Calculated properties

1. hexagonal WC (P-6m2), r2SCAN structure: r²SCAN + spin-orbit coupling mean Fermi velocity 5.17 ×10⁵ m/s